DFT results

When a neutral Al vacancy (VAl) (site 4 of 8) in IrRh2Al8 in P1 (33-atom cell) is calculated with AM05, the density of states within about 0.4 eV of the Fermi energy is 0.350 states/eV per atom. When the (110) surface of Ta5Rh in P4/mmm (9.2 Å film) is calculated with HSE06, the calculated VBM–CBM gap is 0.00 eV. We ran HSE06 on Mg2Ge2PSb3 in C2 and found that its calculated VBM–CBM gap is 1.24 eV. When a neutral O vacancy (VO) in LaCu7O12 in Im-3 (40-atom cell, from the pure elements) is calculated with MACE-MPA-0 (machine-learned potential), the formation enthalpy is 0.96 eV. When a neutral S vacancy (VS) (site 2 of 4) in a sheet of Hf3PtS8 (36-atom cell, from the pure elements) is calculated with PET-OMat-S (machine-learned potential), the formation enthalpy is 2.42 eV. We ran PBEsol on Hf substituting for Nb (14-fold site) in Ti2Nb5Mo in I4/mmm (1 in 20) and found that its substitutional energy is 0.15 eV. When a neutral Se vacancy (VSe) in WSSe in Pmma (24-atom cell, from the pure elements) is calculated with r²SCAN+rVV10 (remark: doubtful: it includes the strain energy of another functional's geometry), the formation enthalpy is 3.21 eV. We ran HLE16 on Na2LiBiO4 in Fmmm and found that its photon energy at which the absorption coefficient reaches 10 μm⁻¹ is 2.141 eV, its reflectivity R(λ = 589 nm) is 17.09 %, its refractive index at 589 nm is 2.308, its k at 589 nm is 0.438, its refractive index at 193 nm is 1.226 and its k at 193 nm is 0.478. When a neutral Zn antisite on the Ga site (ZnGa) in ZnGaNO in Pmc21 (32-atom cell, from the pure elements) is calculated with r2SCAN, the formation enthalpy is 2.59 eV. We ran PBEsol on Ni substituting for Co (NiCo) (site 2 of 2) in MnFeCo2 in I-4m2 (6.25% Ni) (remark: doubtful) and found that its density of states within about 0.4 eV of the Fermi energy is 1.186 states/eV per atom, its electron spin polarization in an energy window around EF is -22.81 %, its total magnetization of the cell is 11.39 μB and its maximum spin magnetic moment on a single atom is 2.305 μB. When a neutral Li vacancy (VLi) in LiSc2NbN4 in Fmm2 (32-atom cell) is calculated with HSE06 (remark: doubtful), the total magnetization of the cell is 0.500 μB and the maximum spin magnetic moment on a single atom is 0.125 μB. We ran MACE-MPA-0 (machine-learned potential) on Ta substituting for Co (TaCo) in Heusler MnCo2Si (1 in 16) and found that its substitutional energy is 1.19 eV. When a neutral native In interstitial (In_i) in Mg12PtIn3 in P4/mmm (32-atom cell) is calculated with r²SCAN+D3(BJ)+SOC, the density of states within about 0.4 eV of the Fermi energy is 0.370 states/eV per atom. When the (311) surface of face-centered cubic iridium (3.5 Å film) is calculated with r²SCAN+SOC, the density of states within about 0.2 eV of the Fermi energy is 1.482 states/eV per atom. When SrCa5Zn4 in P4/mmm is calculated with PET-OMat-S (machine-learned potential), the bulk modulus B is 24 GPa. When the (110) surface of RbK2H2F in I4/mmm (8.4 Å film) is calculated with HSE06, the CBM depth below vacuum is 0.61 eV. We ran PBEsol on B substituting for N (BN) (next to 4 Ti and 2 Zr) in HfZr2Ti3N6 in P2/m (1 in 12) and found that its substitutional energy is 2.31 eV. When the (10-10) surface of Hf6GaP2 in P-62m (18.5 Å film) is calculated with r²SCAN+SOC, the work function is 3.77 eV. When Fe5AlSi4 in P4/mmm is calculated with r2SCAN (remark: doubtful: it includes the strain energy of another functional's geometry), the formation energy is -0.29 eV/atom. We ran r2SCAN on Lu substituting for Ba (LuBa) in Ba2LaRuO6 in P-1 (1 in 6) (remark: not the ground state) and found that its total magnetization of the cell is 8 μB. We ran HISS on the (100) surface of K2PtAs2 in Cmcm (12.6 Å film) and found that its calculated VBM–CBM gap is 0.79 eV. We ran vdW-DF3-opt1 on AgSbSe3 in C2/m (remark: doubtful: it includes the strain energy of another functional's geometry) and found that its formation energy is -0.08 eV/atom. When the (101) surface of W3RuIr2 in P4/mmm (10.7 Å film) is calculated with HISS, the calculated VBM–CBM gap is 0.00 eV. When Cd substituting for Pt (CdPt) in L12 CoPt3 (1 in 24) is calculated with PBEsol, the density of states within about 0.4 eV of the Fermi energy is 1.294 states/eV per atom, the electron spin polarization in an energy window around EF is -46.12 %, the total magnetization of the cell is 21.52 μB and the maximum spin magnetic moment on a single atom is 1.901 μB.